DFT results

GGA-PBEsol run on rhombohedral InGa₃AsSb₃ (space group R3m, rhombohedral) finished: near-Fermi-level density of states (DOS, window half-width ≈ 0.2 eV) = 0.062 states/eV per atom
LAK run on Sc3Ir2Zn (space group P4/mmm) (remark: doubtful) finished: near-Fermi-level density of states (DOS, window half-width ≈ 0.2 eV) = 0.248 states/eV per atom
GGA-PBEsol run on tetragonal VGeSi (space group I4mm, tetragonal), on the lattice of WGeSi finished: near-Fermi-level density of states (DOS, window half-width ≈ 0.2 eV) = 0.447 states/eV per atom, Fermi-surface average of vF = 4.752 10⁵ m/s
LAK run on W2TiB2 (space group P4/mbm) finished: near-Fermi-level density of states (DOS, window half-width ≈ 0.2 eV) = 0.198 states/eV per atom
r²SCAN run on Zr2Al3Ge (space group Pmm2) finished: near-Fermi-level density of states (DOS, window half-width ≈ 0.2 eV) = 0.418 states/eV per atom
r2SCAN+rVV10 run on rhombohedral Ga₂Se₂Te (space group R3̄m, rhombohedral) finished: near-Fermi-level density of states (DOS, window half-width ≈ 0.2 eV) = 0.255 states/eV per atom
PBEsol+SOC run on tetragonal Y₂SbO₂ (space group I4/mmm, tetragonal) finished: near-Fermi-level density of states (DOS, window half-width ≈ 0.2 eV) = 0.134 states/eV per atom
LDA run on rhombohedral BaAl₂As₂ (space group R3̄m, rhombohedral), on the lattice of BaGa2As2 finished: near-Fermi-level density of states (DOS, window half-width ≈ 0.2 eV) = 0.104 states/eV per atom
GGA-PBEsol run on monoclinic Ga₂Si (space group C2/m, monoclinic), on the lattice of Ga2Al finished: near-Fermi-level density of states (DOS, window half-width ≈ 0.2 eV) = 0.386 states/eV per atom, Fermi-surface average of vF = 12.23 10⁵ m/s, ħω_p (directional average) = 11.30 eV, direction-averaged ρλ = 5.747 10⁻¹⁶ Ω m²
LDA run on VAuGa2 (space group P4/mmm) finished: near-Fermi-level density of states (DOS, window half-width ≈ 0.2 eV) = 0.423 states/eV per atom, Fermi-surface average of vF = 3.989 10⁵ m/s
r2SCAN+rVV10+SOC run on trigonal TaNb₂S₂Se₄ (space group P3m1, trigonal) finished: near-Fermi-level density of states (DOS, window half-width ≈ 0.2 eV) = 0.607 states/eV per atom
HISS run on V2Fe (space group P-3m1), at 7.5 GPa finished: near-Fermi-level density of states (DOS, window half-width ≈ 0.2 eV) = 0.222 states/eV per atom
LDA run on Cu3VS4 (space group P-43m) finished: near-Fermi-level density of states (DOS, window half-width ≈ 0.2 eV) = 0.208 states/eV per atom
AM05 run on tetragonal MgIrNi₂C (space group P4/mmm, tetragonal) finished: near-Fermi-level density of states (DOS, window half-width ≈ 0.2 eV) = 0.568 states/eV per atom
WC run on TaPd2Ni (space group P4/mmm), -1.2% biaxial strain in the (001) plane finished: near-Fermi-level density of states (DOS, window half-width ≈ 0.2 eV) = 1.717 states/eV per atom, Fermi-surface average of vF = 1.784 10⁵ m/s, largest on-site spin moment = 0.000 Bohr magnetons, electron spin polarization in an energy window around EF = 15.79 %
GGA-PBEsol run on RhPt2Sn (space group P4/mmm), -2.4% uniaxial strain along [110] finished: near-Fermi-level density of states (DOS, window half-width ≈ 0.2 eV) = 0.646 states/eV per atom, Fermi-surface average of vF = 3.080 10⁵ m/s, strain energy Es = 9.363 meV atom⁻¹, uniaxial stress σ (positive in tension) = -8.243 GPa
r²SCAN run on Ta3MoZn2C2 (space group P3m1) finished: near-Fermi-level density of states (DOS, window half-width ≈ 0.2 eV) = 0.292 states/eV per atom
r²SCAN run on cubic La₂PtPd (space group Fm3̄m, cubic) finished: near-Fermi-level density of states (DOS, window half-width ≈ 0.2 eV) = 0.732 states/eV per atom, Fermi-surface average of vF = 5.456 10⁵ m/s
AM05 run on tetragonal LaPtGa₃ (space group I4mm, tetragonal) finished: near-Fermi-level density of states (DOS, window half-width ≈ 0.2 eV) = 0.450 states/eV per atom
HSE06+D3(BJ) run on trigonal HfSeTe (space group P3m1, trigonal) finished: near-Fermi-level density of states (DOS, window half-width ≈ 0.2 eV) = 0.149 states/eV per atom
LAK run on orthorhombic Nb₄AsP₃ (space group Pmm2, orthorhombic), -4.5% biaxial strain in the (001) plane finished: near-Fermi-level density of states (DOS, window half-width ≈ 0.2 eV) = 0.151 states/eV per atom
HSE06 run on monoclinic V₂Al₃ (space group C2/m, monoclinic), -1% uniaxial strain along [001] finished: near-Fermi-level density of states (DOS, window half-width ≈ 0.2 eV) = 0.228 states/eV per atom, strain energy Es = 1.004 meV atom⁻¹, uniaxial stress σ (positive in tension) = -2.129 GPa
HSE06+D3(BJ) run on monoclinic Au₂Br₃Cl (space group Pm, monoclinic), at 8 GPa (remark: doubtful: the run may have ended in a false, metastable or unconverged electronic or spin state) finished: near-Fermi-level density of states (DOS, window half-width ≈ 0.2 eV) = 0.356 states/eV per atom
LDA run on ZrSi2-type hafnium digermanide, +1.5% biaxial strain in the (001) plane finished: near-Fermi-level density of states (DOS, window half-width ≈ 0.2 eV) = 0.294 states/eV per atom